Crystal & Space group & Method & Remark & Result \\
\hline
rhombohedral Ni₄SeTe₃ & R3m & PET-OMat-S (machine-learned potential) & - & elastic constant C11 75.43 GPa; elastic constant C12 78.89 GPa; elastic constant C13 62.58 GPa; elastic constant C33 96.71 GPa; elastic constant C44 -8.09 GPa \\
tetragonal SnPbAs₂ & I4̄2d & r2SCAN & doubtful: it relaxed to a cell whose proportions differ from the given one's by over 8% & elastic constant C11 88.17 GPa; elastic constant C12 50.51 GPa; elastic constant C13 32.85 GPa; elastic constant C33 21.12 GPa; elastic constant C44 14.23 GPa \\
tetragonal Sc₂Ca₂O₅ & P4/mmm & PBEsol & doubtful: the cell is unstable against strain in DFT & elastic constant C11 173.9 GPa; elastic constant C12 190.2 GPa; elastic constant C13 70.33 GPa; elastic constant C33 170.9 GPa; elastic constant C44 33.12 GPa \\
tetragonal Ag₅F₄Br & I4/m & PET-MAD-S 1.6 (machine-learned potential) & - & elastic constant C11 77.65 GPa; elastic constant C12 68.57 GPa; elastic constant C13 35.94 GPa; elastic constant C33 78.06 GPa; elastic constant C44 -4.75 GPa \\
rhombohedral Zn₂CdCaTe₄ & R3m & MACE-MPA-0 (machine-learned potential) & doubtful: the cell is unstable against strain in DFT & elastic constant C11 48.24 GPa; elastic constant C12 26.58 GPa; elastic constant C13 22.89 GPa; elastic constant C33 68.55 GPa; elastic constant C44 -2.01 GPa \\
In3Ga & Pm-3m & PBEsol & doubtful: the cell is unstable against strain in DFT & elastic constant C11 36.50 GPa; elastic constant C12 54.95 GPa; elastic constant C44 6.99 GPa \\
tetragonal AlAuSe₂ & P4₂/m & PET-OMAD-S (machine-learned potential) & - & elastic constant C11 19.77 GPa; elastic constant C12 11.69 GPa; elastic constant C13 6.92 GPa; elastic constant C33 53.45 GPa; elastic constant C44 -0.33 GPa \\
cubic CuBa₂SeO₆ & Fm3̄m & PBEsol & doubtful: the cell is unstable against strain in DFT & elastic constant C11 102.8 GPa; elastic constant C12 146.1 GPa; elastic constant C44 92.31 GPa \\
Al2GeO & I-42d & PBEsol & doubtful: the cell is unstable against strain in DFT & elastic constant C11 70.75 GPa; elastic constant C12 129.9 GPa; elastic constant C13 76.26 GPa; elastic constant C33 163.6 GPa; elastic constant C44 23.87 GPa \\
Y2PBi & P4/nmm & PBEsol & doubtful: the cell is unstable against strain in DFT & elastic constant C11 -107.0 GPa; elastic constant C12 218.5 GPa; elastic constant C13 31.83 GPa; elastic constant C33 84.23 GPa; elastic constant C44 4.84 GPa \\
tetragonal AuPt₂Ti₃ & P4/mmm & PET-OMat-S (machine-learned potential) & doubtful: the cell is unstable against strain in DFT & elastic constant C11 172.7 GPa; elastic constant C12 191.3 GPa; elastic constant C13 108.0 GPa; elastic constant C33 295.3 GPa; elastic constant C44 52.23 GPa \\
tetragonal CuTl₂SbS₄ & I4̄2m & PET-OMAD-S (machine-learned potential) & doubtful: the cell is unstable against strain in DFT & elastic constant C11 34.88 GPa; elastic constant C12 33.76 GPa; elastic constant C13 32.71 GPa; elastic constant C33 87.71 GPa; elastic constant C44 -24.58 GPa \\
tetragonal Ti₂N₂O & I4/mmm & SevenNet-0+D3(BJ) (machine-learned potential) & - & elastic constant C11 188.9 GPa; elastic constant C12 200.5 GPa; elastic constant C13 131.1 GPa; elastic constant C33 208.4 GPa; elastic constant C44 18.38 GPa \\
cubic AgCuPtSb & F4̄3m & PBEsol & doubtful: the cell is unstable against strain in DFT & elastic constant C11 127.4 GPa; elastic constant C12 145.1 GPa; elastic constant C44 34.69 GPa \\
cubic Al₂CuPt & Fm3̄m & EAM (force field) & - & elastic constant C11 58.59 GPa; elastic constant C12 113.0 GPa; elastic constant C44 39.79 GPa \\
cubic Cu₂TiSi & F4̄3m & SevenNet-0 (machine-learned potential) & - & elastic constant C11 126.3 GPa; elastic constant C12 127.1 GPa; elastic constant C44 -31.07 GPa \\